Simulation summary

crystal, case, functional, remark, result
α-cristobalite SiO2(101) surface with 4.9 single silanols/nm², "etch step (*O)Si(CH3)3 + HCl(g) → *OH + SiCl(CH3)3(g) (HCl breaking the last Si-O back bond), 1.63 nm² slab model", HSE06-D3(BJ)//r2SCAN+rVV10 with a ωB97M-V cluster correction, not checked against measurements, energy change on adsorption of the intact reactant (negative if bound) -0.20 eV; ΣE(isolated products) − ΣE(isolated reactants) 0.36 eV; E(adsorbed products) − E(separated reactants) -0.20 eV; energy required to desorb the volatile reaction product 0.55 eV
otherwise H-covered Si(001)-2×1 with rebonded SB steps, "reaction SiH3Cl(g) → SiH2Cl* + H* (dissociative adsorption) at two neighbouring rebonded atoms at a step's foot (bare Si and bare Si), 4.73 nm² cell", r2SCAN+rVV10, not checked against measurements, "energy of adsorption before reaction, with negative values for bound states -0.31 eV; product energy referenced to the separated reactants -2.57 eV"
Si0.5Ge0.5(100) 2×1 with a single H bonded to each dimer atom, "etch step (*Ge)(*GeH)(*Si)SiF + HF(g) → (*Ge)(*Si)SiF2 + *GeH2 (HF breaking the Si-Ge dimer bond), four-coordinate silicon site, initial bond distances 1.61 Å to fluorine, 2.36 Å to silicon, 2.39 and 2.45 Å to germanium, 1.22 nm² cell", HSE06-D3(BJ)//r2SCAN+rVV10, not checked against measurements; one random arrangement of the alloy, "energy of adsorption before the reaction step (negative if bound) -0.33 eV; energy of reaction, separated reactants to product -1.34 eV"
H-Ge(111) surface with each top Ge atom singly terminated, "etch step (*Ge)3GeH + H2O(g) → (*Ge)3Ge(OH) + H2(g) (H2O replacing H), 1.25 nm² slab model", r2SCAN+rVV10, not checked against measurements, energy change on adsorption of the intact reactant (negative if bound) -0.13 eV; ΣE(isolated products) − ΣE(isolated reactants) -0.03 eV; E(adsorbed products) − E(separated reactants) -0.07 eV; energy required to desorb the volatile reaction product 0.04 eV
"NH2/NH-terminated β-Si3N4(0001) (6.0 and 6.0 nm⁻², respectively)", "reaction N-H* + SiH3(NMe2) → N-SiH3* + HNMe2 (first ligand exchange), lateral cell size 1.50 nm²", HSE06-D3(BJ)//r2SCAN+rVV10, not checked against measurements, "energy change on reactant adsorption (adsorbed minus separated) -0.43 eV; final-state energy with the by-product desorbed, referenced to the isolated reactants -0.42 eV; ΔE_rxn from separated reactants to products still adsorbed on the surface -0.69 eV; ΔE for desorption of the volatile product 0.27 eV"
H-covered GaN(0001), "reaction CH3(g) + H* → CH4(g) (abstraction by a radical) at a surface Ga atom, H on three top atoms in four, 1.05 nm² cell", r2SCAN+rVV10, not checked against measurements, "energy of adsorption before reaction, with negative values for bound states -0.90 eV; energy change on going from the separated reactants to the separated products -1.11 eV; reaction energy to the adsorbed product state, referenced to the separated reactants, before desorption -1.47 eV; energy cost of desorbing the gaseous product from the surface 0.36 eV"